First-principles data

Q: What does transition-state theory with Eckart tunneling on ωB97M-V//ωB97X-D3(BJ) give for the gas-phase ligand exchange Ir(C2H4)2Cp + AlCl3 → Ir(C2H4)2Cl + AlCpCl2 (remark: not checked against measurements; in ωB97M-V at 300 °C it's limited by the products' separation, so only an upper bound; a lower saddle may exist; the pair may be trapped as a complex)?
A: The log10 of the reaction probability per collision (100 °C, high-pressure limit) is -22.7, the log10 of the reaction probability per collision (200 °C, high-pressure limit) is -17.6, the log10 of the reaction probability per collision (300 °C, high-pressure limit) is -14.2 and the log10 of the reaction probability per collision (400 °C, high-pressure limit) is -11.9.

Task: estimate the transition-state theory with Eckart tunneling on ωB97M-V//ωB97X-D3(BJ) result for the gas-phase silylation Ti(N(CH3)2)2Cl2 + SiH4 → Ti(N(CH3)2)2(SiH3)Cl + HCl (remark: not checked against measurements).
Answer: log10 of the reaction probability per collision (100 °C, high-pressure limit) -32.3, log10 of the reaction probability per collision (200 °C, high-pressure limit) -26.4, log10 of the reaction probability per collision (300 °C, high-pressure limit) -22.5 and log10 of the reaction probability per collision (400 °C, high-pressure limit) -19.7

Q: What does transition-state theory on optB88-vdW//r2SCAN+rVV10 give for the reaction HfCp(NMe2)3 → C11H22HfN3* + H* (by C-H scission; HfCp(NMe2)3 = (cyclopentadienyl)tris(dimethylamido)hafnium) at a full inhibitor layer of CF3COOH (bound by CF3COOH → C2OF3* + O* + ½ H2; 3.4 per nm²), less one molecule per cell, on bare tungsten(110) (1.48 nm² supercell, gas pressure 10 Pa) (remark: not checked against measurements; with estimated vibrations)?
A: The log10 of the reaction probability per collision (250 °C) is 0.0.

Task: estimate the transition-state theory with Eckart tunneling on ωB97M-V//ωB97X-D3(BJ) result for InCl₃ + SiH₂Cl₂ → InHCl₂ + SiHCl₃ (gas-phase ligand exchange) (remark: not checked against measurements).
Answer: log10 of the reaction probability per collision (100 °C, high-pressure limit) -15.2, log10 of the reaction probability per collision (200 °C, high-pressure limit) -13.2, log10 of the reaction probability per collision (300 °C, high-pressure limit) -11.8 and log10 of the reaction probability per collision (400 °C, high-pressure limit) -10.9

Q: What does transition-state theory with Eckart tunneling on ωB97M-V//ωB97X-D3(BJ) give for RuF₅ + Si₂H₆ → RuHF₄ + SiH₃SiH₂F (gas-phase ligand exchange) (remark: not checked against measurements; in ωB97M-V at 300 °C it's limited by collisions, so only an upper bound; overstated, as the saddle lies below the reactants)?
A: The log10 of the reaction probability per collision (100 °C, high-pressure limit) is 0.0, the log10 of the reaction probability per collision (200 °C, high-pressure limit) is 0.0, the log10 of the reaction probability per collision (300 °C, high-pressure limit) is -0.2 and the log10 of the reaction probability per collision (400 °C, high-pressure limit) is -0.6.

Task: estimate the transition-state theory with Eckart tunneling on ωB97M-V//ωB97X-D3(BJ) result for MoOCl₄ + SiH₂I₂ → MoOCl₃I + SiH₂ClI (gas-phase ligand exchange) (remark: not checked against measurements).
Answer: log10 of the reaction probability per collision (100 °C, high-pressure limit) -16.0, log10 of the reaction probability per collision (200 °C, high-pressure limit) -13.9, log10 of the reaction probability per collision (300 °C, high-pressure limit) -12.5 and log10 of the reaction probability per collision (400 °C, high-pressure limit) -11.5

Q: What does transition-state theory on r2SCAN+rVV10 give for the reaction MoCl5 → MoCl4* + Cl* at a full inhibitor layer of acetic acid (bound by AcOH → C2H3O* + O* + ½ H2; 3.9 per nm²), less one molecule per cell, on bare Mo(110) (1.54 nm² cell, gas at 10 Pa) (remark: not checked against measurements; an upper limit; the inhibitors move aside, over an unknown barrier; with estimated vibrations)?
A: The log10 of the reaction probability per collision (400 °C) is 0.0.

Q: What does transition-state theory on r2SCAN+rVV10 give for the reaction O-H* + Hf(OtBu)4 → O-Hf(OtBu)3* + tBuOH (Hf(OtBu)4 = tetrakis(tert-butoxo)hafnium) on model native oxide of W: a-WO₃, 4.1 OH nm⁻² (1.46 nm² supercell, gas pressure 10 Pa) (remark: this method missed its lab check on sticking probabilities; an upper limit; no saddle was found; one patch of a glass that a learned potential made)?
A: The log10 of the reaction probability per collision (250 °C) is 0.0.

Task: estimate the transition-state theory with Eckart tunneling on ωB97M-V//ωB97X-D3(BJ) result for the insertion SiH(CH₃)₃(g) + SiH₂(g) → CH₃SiH₂SiH(CH₃)CH₃(g) (remark: this method missed its lab check on rates; may be far slower at low pressure).
Answer: log10 of the reaction probability per collision (100 °C, high-pressure limit) -11.4, log10 of the reaction probability per collision (200 °C, high-pressure limit) -10.0, log10 of the reaction probability per collision (300 °C, high-pressure limit) -9.1 and log10 of the reaction probability per collision (400 °C, high-pressure limit) -8.4

Task: estimate the transition-state theory with Eckart tunneling on ωB97M-V//ωB97X-D3(BJ) result for TiF₄ + Al(CH₃)₃ → Ti(CH₃)F₃ + Al(CH₃)₂F (gas-phase ligand exchange) (remark: not checked against measurements; overstated, as the saddle lies below the reactants).
Answer: log10 of the reaction probability per collision (100 °C, high-pressure limit) 0.0, log10 of the reaction probability per collision (200 °C, high-pressure limit) -0.2, log10 of the reaction probability per collision (300 °C, high-pressure limit) -0.7 and log10 of the reaction probability per collision (400 °C, high-pressure limit) -1.2

Task: estimate the transition-state theory on ωB97M-V//r2SCAN+rVV10 result for the reaction N-H* + BCl3 → N-BCl2* + HCl on amorphous Si3N4 with 4.3 NH2 and 4.3 NH per nm² (1.16 nm² cell, gas at 10 Pa) (remark: r2SCAN+rVV10 missed its lab check on sticking probabilities; its edge-sharing tetrahedra may be unusually reactive; one patch of a glass that a learned potential made; the slab has a lower form).
Answer: log10 of the reaction probability per collision (250 °C) 0.0

Task: estimate the transition-state theory with Eckart tunneling on ωB97M-V//ωB97X-D3(BJ) result for the gas-phase reaction Hf(CH3)2Cp2 + Si(NH2)4 → Hf(NHSi(NH2)3)(CH3)2Cp + CpH (second reactant: a molecular model of an amino group; surface modeled: silicon nitride) (remark: not checked against measurements; another of the model's groups binds in the highest saddle, which may lie too low).
Answer: log10 of the reaction probability per collision (100 °C, high-pressure limit) -19.8, log10 of the reaction probability per collision (200 °C, high-pressure limit) -17.2, log10 of the reaction probability per collision (300 °C, high-pressure limit) -15.5 and log10 of the reaction probability per collision (400 °C, high-pressure limit) -14.2

Task: estimate the transition-state theory with Eckart tunneling on ωB97M-V//ωB97X-D3(BJ) result for the vapor-phase oxidative addition (OA) step RhCl(PF₃)₂ + H₂ → RhH₂Cl(PF₃)₂ (remark: this method missed its lab check on rates; in ωB97M-V at 300 °C it's limited by collisions, so only an upper bound; overstated, as the saddle lies below the reactants; may be far slower at low pressure).
Answer: log10 of the reaction probability per collision (100 °C, high-pressure limit) 0.0, log10 of the reaction probability per collision (200 °C, high-pressure limit) -0.1, log10 of the reaction probability per collision (300 °C, high-pressure limit) -0.3 and log10 of the reaction probability per collision (400 °C, high-pressure limit) -0.7

Task: estimate the transition-state theory with Eckart tunneling on ωB97M-V//ωB97X-D3(BJ) result for the gas-phase abstraction Pt(CH3)2(cod) + H → Pt(CH2)(CH3)(cod) + H2 (cod: 1,5-cyclooctadiene) (remark: not checked against measurements).
Answer: log10 of the reaction probability per collision (100 °C, high-pressure limit) -5.1, log10 of the reaction probability per collision (200 °C, high-pressure limit) -4.6, log10 of the reaction probability per collision (300 °C, high-pressure limit) -4.2 and log10 of the reaction probability per collision (400 °C, high-pressure limit) -3.9

Task: estimate the transition-state theory on HSE06-D3(BJ)//r2SCAN+rVV10 result for the reaction O-H* + Ru(EtCp)2 → O-Ru(EtCp)* + EtCpH (Ru(EtCp)2 = bis(ethylcyclopentadienyl)ruthenium) at a full inhibitor layer of aniline (bound by aniline + OH* → C6H6N* + H2O; 4.2 per nm²), less one molecule per cell, on non-crystalline HfO₂ with 6.7 surface OH groups per square nanometer (1.19 nm² supercell, gas pressure 10 Pa) (remark: not checked against measurements; no saddle was found; one patch of a glass that a learned potential made; the products lie above the transition state; with estimated vibrations).
Answer: log10 of the reaction probability per collision (250 °C) -16.2

Q: What does transition-state theory with Eckart tunneling on ωB97M-V//ωB97X-D3(BJ) give for the addition MoO₂Cl₂(g) + BH₃(g) → MoH(O)(BH₂O)Cl₂(g) (remark: not checked against measurements; in ωB97M-V at 300 °C it's limited by collisions, so only an upper bound; overstated, as the saddle lies below the reactants; may be far slower at low pressure)?
A: The log10 of the reaction probability per collision (100 °C, high-pressure limit) is 0.0, the log10 of the reaction probability per collision (200 °C, high-pressure limit) is 0.0, the log10 of the reaction probability per collision (300 °C, high-pressure limit) is -0.1 and the log10 of the reaction probability per collision (400 °C, high-pressure limit) is -0.3.

Q: What does transition-state theory on optB88-vdW//r2SCAN+rVV10 give for the reaction O-[C3H9Si]* + Ru(EtCp)2 → O-Ru(EtCp)* + [C3H9Si]EtCp (Ru(EtCp)2 = bis(ethylcyclopentadienyl)ruthenium) at a full inhibitor layer of (dimethylamino)trimethylsilane (bound by SiMe3(NMe2) + H* → SiC3H9* + C2H7N; 3.4 per nm²) on Si(100)-(2×1) with one Si–OH and one Si–H per dimer and all Si–OH sites along the same edge of the row (1.18 nm² supercell, gas pressure 10 Pa) (remark: not checked against measurements; from a constrained structure, not a true saddle; with estimated vibrations)?
A: The log10 of the reaction probability per collision (250 °C) is -64.6.

Q: What does transition-state theory with Eckart tunneling on ωB97M-V//ωB97X-D3(BJ) give for the homogeneous gas reaction of WO₂Cl₂ with CO yielding WOCl₂ and CO₂ by transfer of an oxygen atom (remark: this method missed its lab check on rates; needs a change of spin, so may be far slower; strong spin-orbit coupling is left out)?
A: The log10 of the reaction probability per collision (100 °C, singlet path, high-pressure limit) is -20.7, the log10 of the reaction probability per collision (200 °C, singlet path, high-pressure limit) is -17.2, the log10 of the reaction probability per collision (300 °C, singlet path, high-pressure limit) is -14.9 and the log10 of the reaction probability per collision (400 °C, singlet path, high-pressure limit) is -13.3.

Task: estimate the transition-state theory with Eckart tunneling on ωB97M-V//ωB97X-D3(BJ) result for the gas-phase oxygen transfer Ru(chd)(CO)2 + N2O → RuO(chd)(CO)2 + N2 (chd: 1,3-cyclohexadiene) (remark: this method missed its lab check on rates; a lower saddle may exist).
Answer: log10 of the reaction probability per collision (100 °C, high-pressure limit) -20.5, log10 of the reaction probability per collision (200 °C, high-pressure limit) -17.1, log10 of the reaction probability per collision (300 °C, high-pressure limit) -14.8 and log10 of the reaction probability per collision (400 °C, high-pressure limit) -13.2

Task: estimate the transition-state theory on r2SCAN+rVV10 result for the reaction Ru(tmm)(CO)3 → Ru(tmm)(CO)2* + CO* (Ru(tmm)(CO)3 = tricarbonyl(trimethylenemethane)ruthenium) at a full inhibitor layer of acetylacetone (enol) (bound by Hacac → C5H7O2* + ½ H2; 3.4 per nm²) on clean TiN (100) facet (1.78 nm² supercell, gas pressure 10 Pa) (remark: not checked against measurements; from a constrained structure, not a true saddle; with estimated vibrations).
Answer: log10 of the reaction probability per collision (250 °C) -32.9

Task: estimate the transition-state theory with Eckart tunneling on ωB97M-V//ωB97X-D3(BJ) result for the gas-phase reaction Ru(C2H5)Cp(CO)2 + cyclo[OSiH2OSiH2OSiH2] → Ru(OSiH2OSiH2OSiH2CH2CH3)Cp(CO)2 (second reactant: a molecular model of a siloxane ring of three Si; surface modeled: silica) (remark: not checked against measurements; part of the path wasn't followed, so the barrier may be higher).
Answer: log10 of the reaction probability per collision (100 °C, high-pressure limit) -39.6, log10 of the reaction probability per collision (200 °C, high-pressure limit) -32.6, log10 of the reaction probability per collision (300 °C, high-pressure limit) -27.9 and log10 of the reaction probability per collision (400 °C, high-pressure limit) -24.7

Task: estimate the transition-state theory on optB88-vdW//r2SCAN+rVV10 result for the reaction O-H* + AlMe2(OiPr) → O-AlMe2* + iPrOH (AlMe2(OiPr) = isopropoxodimethylaluminium) on non-crystalline Al₂O₃ with 7.2 surface OH groups per square nanometer (1.11 nm² supercell, gas pressure 10 Pa) (remark: r2SCAN+rVV10 missed its lab check on sticking probabilities; an unconfirmed saddle; one patch of a glass that a learned potential made; the slab has a lower form; with estimated vibrations).
Answer: log10 of the reaction probability per collision (250 °C) 0.0

Q: What does transition-state theory on optB88-vdW//r2SCAN+rVV10 give for the reaction CoCp(CO)2 → Co(C5H5)(CO)* + CO* (CoCp(CO)2 = dicarbonyl(cyclopentadienyl)cobalt) at a full inhibitor layer of (dimethylamino)trimethylsilane (bound by SiMe3(NMe2) → SiC5H14N* + ½ H2; 1.9 per nm²), less one molecule per cell, on bare Ru(0001) (1.57 nm² cell, gas at 10 Pa) (remark: not checked against measurements; with estimated vibrations)?
A: The log10 of the reaction probability per collision (250 °C) is 0.0.

Q: What does transition-state theory on HSE06-D3(BJ)//r2SCAN+rVV10 give for the reaction [C4H9O3P]H* + Hf(NEtMe)4 → [C4H9O3P]Hf(NEtMe)3* + HNEtMe (Hf(NEtMe)4 = tetrakis(ethylmethylamido)hafnium) at a full inhibitor layer of butylphosphonic acid (bound by BuPO3H2 + OH* → PC4H10O3* + H2O; 3.4 per nm²), less one molecule per cell, on amorphous SiO2 with 4.1 OH per nm² (1.45 nm² cell, gas at 10 Pa) (remark: not checked against measurements; an upper limit; one patch of a glass that a learned potential made; the slab has a lower form; with estimated vibrations)?
A: The log10 of the reaction probability per collision (250 °C) is 0.0.